First-principles data

Bi3InTa12O36(0 1 0) surface (Cm, #8) was studied in r2SCAN, where its surface energy per unit area equals 1.3 J m-2.
TiV8W3(0001) surface (P3m1, #156) was studied in r2SCAN, where its surface energy per unit area equals 3.0 J m-2.
Ag2SnSe3(0 0 1) surface (Cc, #9) was studied in r2SCAN+rVV10 (remark: may be polar), where its surface energy per unit area equals 0.5 J m-2.
Within r2SCAN, TlBi2O6(1 0 1) surface (P42/mnm, #136) is found to have a surface energy per unit area of 0.7 J m-2.
DyPt3Si2(1 1 0) surface (Imma, #74) was studied in r2SCAN, where its surface energy per unit area equals 1.1 J m-2.
anti-ThCr2Si2-type La2BiO2(1 0 1) surface was studied in r2SCAN, where its surface energy per unit area equals 0.7 J m-2.
Within r2SCAN, W3Mn3B4(1 3 1) surface (Amm2, #38) is found to have a surface energy per unit area of 3.2 J m-2.
Within r2SCAN, Ba7Sb3O2(0 0 1) surface (I4/mmm, #139) is found to have a surface energy per unit area of 0.3 J m-2.
Ag2InAlTe4(1 0 1) surface (I-4, #82) was studied in r2SCAN+rVV10, where its surface energy per unit area equals 0.4 J m-2.
Zr15RuO32(2 -1 0) surface (P1, #1) was studied in r2SCAN, where its surface energy per unit area equals 1.2 J m-2.
The (013) surface of MgCuAs (Pnma) was studied in PBEsol, where its surface energy per unit area equals 0.8 J m-2.
The (021) surface of Zn8In7Al8SbO32 (C2/m) was studied in r2SCAN, where its surface energy per unit area equals 1.1 J m-2.
Within r2SCAN, La27Ir17Zn(1 0 1) surface (P1, #1) is found to have a surface energy per unit area of 0.8 J m-2.
Cs6SeI4(12-32) surface (R-3c, #167) was studied in r2SCAN+rVV10, where its surface energy per unit area equals 0.2 J m-2.
Within r2SCAN, the (001) surface of Ho2NiIn (P4/mmm) (no spin) is found to have a surface energy per unit area of 1.3 J m-2.
Within r2SCAN, the (001) surface of SrZn2As2 (Pnma) is found to have a surface energy per unit area of 0.7 J m-2.
The (001) surface of BaZrO3 (I4/mcm) was studied in r2SCAN, where its surface energy per unit area equals 1.2 J m-2.
Zr2ZnGa2(2 1 0) surface (P4/mbm, #127) was studied in r2SCAN, where its surface energy per unit area equals 1.7 J m-2.
Ru5Ir4(1 0 0) surface (I4/mmm, #139) was studied in r2SCAN, where its surface energy per unit area equals 3.2 J m-2.
NaCu7P8N16(1 0 2) surface (I-4, #82) was studied in r2SCAN (remark: may be polar), where its surface energy per unit area equals 1.6 J m-2.
Within r2SCAN+rVV10, the (101) surface of CsMoO2F3 (Imma) (remark: perhaps lowered by a distortion) is found to have a surface energy per unit area of 0.3 J m-2.
The (10-1) surface of K2HfSe3 (C2/m) was studied in r2SCAN+rVV10, where its surface energy per unit area equals 0.3 J m-2.
When Be (hcp, P63/mmc) is measured, the mean surface energy is 1 J/m². The (20-21) surface of Be (P63/mmc) was studied in r2SCAN+rVV10, where its surface energy per unit area equals 2.1 J m-2.
Within r2SCAN, the (201) surface of Mn3Ga4 (C2/m) is found to have a surface energy per unit area of 1.2 J m-2.
The (213) surface of YRh2Sn (I4/mmm) was studied in r2SCAN, where its surface energy per unit area equals 1.3 J m-2.
MgCu4In(3 3 1) surface (F-43m, #216) was studied in PBEsol, where its surface energy per unit area equals 1.5 J m-2.
NbSn(2 1 0) surface (P213, #198) was studied in r2SCAN (remark: perhaps lowered by a distortion), where its surface energy per unit area equals 1.5 J m-2.
Within r2SCAN, Cu2CdGeTe2Se2(1 0 0) surface (Fmm2, #42) is found to have a surface energy per unit area of 0.4 J m-2.
The (101) surface of Cu2PS4 (I-4) was studied in r2SCAN, where its surface energy per unit area equals 0.5 J m-2.
Y3ZrN4(01-18) surface (R-3m, #166) was studied in r2SCAN+rVV10, where its surface energy per unit area equals 1.4 J m-2.
α-Ti3AlC2(10-10) surface was studied in r2SCAN, where its surface energy per unit area equals 2.1 J m-2.
Mg4Al3Cr4AsS16(1 1 0) surface (P2/m, #10) was studied in r2SCAN, where its surface energy per unit area equals 0.7 J m-2.